Calculated properties

Crystal & System & Theory & Remark & Result \\
\hline
amorphous InGaZnO4 of low density (5.24 g/cm³) & In atom (neighbours O at 2.06, 2.06, 2.21, 2.23 and 2.23 Å; nearest metal Zn at 3.14 Å; 5.02 Å from the defect) at an O vacancy (charge +1; the missing O was bonded to 2 Ga and 1 Zn; nearest metals Ga at 1.6 Å, Ga at 1.8 Å, Zn at 2.0 Å, Zn at 3.1 Å and Ga at 3.7 Å) & HSE06 on r²SCAN geometries & not checked against measurements; a learned potential made the glass; this method's Ga and In couplings were 30 to 70% too small in two measured radicals; the isotropic part lacks core polarization; this form is never the stable one in HSE06 & ¹¹⁵In isotropic hyperfine coupling constant 38.3 MHz; principal ¹¹⁵In hyperfine coupling constant of least magnitude 35.9 MHz; ¹¹⁵In HFCC (intermediate-magnitude principal component) 36.2 MHz; principal value of A(¹¹⁵In) with the largest magnitude 42.8 MHz \\
non-crystalline SiO2 carrying 4.1 OH per nm² of surface & C atom (in C4H10OSi; bonded to 2 H, C and Si) of the adsorbed product of the step O-H* + O-Si(nPr)(OMe)2* → (O)2Si(nPr)(OMe)* + MeOH (earlier: Si(nPr)(OMe)3 binds at O-H and loses OMe as MeOH), at a coverage of 0.69/nm² & HSE06 ΔSCF on r²SCAN+rVV10 geometries & not checked against measurements; one small patch, and a learned potential made the glass; the surface is metastable, as it has a lower form; the product may have lower forms & core-level C 1s binding-energy shift (relative to C bonded to 2 H, C and Si in gaseous Si(nPr)(OMe)3) 0.45 eV \\